zero-bias MIM junction of FE Hf0.5Zr0.5O2(111) (Pca2_1) with Ru(0001) on both sides, 6 cation planes thick, ordered alloy, hcp Ru strained to fit the film, abrupt single-domain model, polarization counted from cubic fluorite, with Nb in place of all the outermost cations and 1/2 O added for each outermost cation at its top interface; PBEsol on r²SCAN+rVV10 geometries (remark: not checked against measurements; such voltages were far off in lab checks, mostly with the wrong sign); built-in voltage (top electron barrier minus bottom, at zero displacement field): -0.31 V
reduced-density amorphous InGaZnO4 (ρ = 5.53 g cm⁻³), O atom (bonded to 1 Ga and 2 Zn; 3.04 Å from the defect) at an O vacancy holding one H (charge -1; as H on metal; the missing O was bonded to 1 In, 1 Ga and 2 Zn; nearest metals Ga at 1.9 Å, Zn at 2.0 Å, In at 2.2 Å, Zn at 2.7 Å and Ga at 3.5 Å); HSE06 on r²SCAN geometries (remark: such values missed their lab check; a learned potential made the glass; it may ionize in a larger cell; metals trap two of the electrons, and in HSE06 such forms are almost never as stable as charge +1); quadrupole coupling C_Q of ¹⁷O: 4.42 MHz
nitrogen substituting for oxygen in amorphous gallium zinc oxide with Ga:Zn = 1:2, O site with d(O–Ga) = 1.87 Å and d(O–Zn) = 1.99, 2.20, 2.21 Å in the defect-free cell, εF at CBM, μ = ½E(N2) and ½E(O2); HSE06 hybrid DFT (remark: a learned potential made the glass; not checked against measurements, and a related check on crystals missed; a single hole may be bound too weakly; one site in one model); formation energy (charge 0): 4.23 eV
the reaction Al(iPr-amd)(C2H5)* → Al(iPr-amd)* + C2H5* on Al/Co-terminated CoAl(110), iPr-amd: N,N'-diisopropylacetamidinate; harmonic transition-state theory on RPBE//rev-vdW-DF2; log10 of the forward rate constant in s⁻¹ (200 °C): 13.0; log10 of the forward rate constant in s⁻¹ (300 °C): 13.1; log10 of the forward rate constant in s⁻¹ (400 °C): 13.1; log10 of the backward rate constant in s⁻¹ (300 °C, per site at unit coverages): 5.6
a free-standing (100) film of 6 cation layers cut from polar orthorhombic (Pca21) ZrO2, polar axis c, at +3% biaxial strain, bare; HSE06 on r²SCAN+rVV10 geometries (remark: not checked against measurements; it may have no barrier to the lower form; only metastable); surface energy (mean of both faces, relative to the equally strained crystal): 1.46 J/m²; energy relative to the bulk monoclinic (P21/c) phase without strain: 567.3 meV per cation; magnitude of the difference between its faces' vacuum levels: 0.14 eV
aqueous cleavage of the Si-O bond of SiH(OSiH3)2-OSiH3 (a cluster model of hydrogen silsesquioxane) by water (helped by H3PO4), 3 additional explicit H₂O, etchant at 1 mol L⁻¹, associative reaction path; LC-ωPBE-D3(BJ)/SMD//B3LYP-D4 (remark: this method missed its lab check); Gibbs energy of the reactant complex relative to the separated reactants (25 °C): 25.5 kJ/mol; Gibbs energy of the first transition state relative to the separated reactants (Si-O forms, 25 °C): 70.6 kJ/mol; Gibbs energy of the intermediate relative to the separated reactants (adduct, 25 °C): 67.4 kJ/mol; Gibbs energy of the second transition state relative to the separated reactants (Si-O breaks and 2 H transfers, 25 °C): 74.3 kJ/mol; Gibbs energy of the product complex relative to the separated reactants (25 °C): 28.6 kJ/mol
bare NiAl(110), surface Ni atom (bonded to 6 Al and 4 Ni, and to In of the adsorbate; 0.2 Å below the adsorbate-free surface's top heavy atom) beside intact adsorbed InCl3, coverage 1.08 per nm²; r²SCAN+rVV10; shortest bond length Ni-Al: 2.37 Å; longest bond length Ni-Al: 2.55 Å; shortest bond length Ni-Ni: 2.73 Å; longest bond length Ni-Ni: 2.97 Å; bond length Ni-In (to the adsorbate): 2.45 Å
elementary step SiH3Br* + * → SiH3* + Br* on Mo(110); harmonic transition-state theory on optB88-vdW//rev-vdW-DF2 (remark: the same calculation in rev-vdW-DF2 missed its lab check on barriers; it probably has a faster way to split; no saddle, as the path falls straight to the products); log10 of the forward rate constant in s⁻¹ (200 °C): 11.9; log10 of the forward rate constant in s⁻¹ (300 °C): 12.0; log10 of the forward rate constant in s⁻¹ (400 °C): 12.1; log10 of the backward rate constant in s⁻¹ (300 °C, per site at unit coverages): 1.3; log10 of the reaction probability per collision from the gas (300 °C): 0.0
SiF4 adsorbed on bare α-quartz SiO2(0001) with siloxane-bridge termination, undissociated, 0.70 molecules/nm²; RPBE-D3//r²SCAN+rVV10 (remark: not checked against measurements); adsorption energy (negative if bound): -0.21 eV
BiCl⁻ + O dissociation channel of electron attachment to an isolated BiOCl molecule; CCSD(T)//ωB97X-D3(BJ) (remark: not checked against measurements); thermochemical threshold energy at 0 K: 1.86 eV
fcc nickel, W at a substitutional site; RPBE; local moment on the solute: -0.2 μB; change in the total moment from the defect: -4.7 μB
a 6-atom Fe cluster on Ru(0001), lowest heaped or upright form; r²SCAN+rVV10; shortest Fe-Fe distance within the cluster: 2.34 Å; shortest distance to a surface Ru atom: 2.38 Å; net Bader charge on the cluster: 1.39 e; net Hirshfeld spin moment on the cluster: 19.8 μB; adhesion energy against the free cluster frozen in this shape (positive if bound): 15.43 eV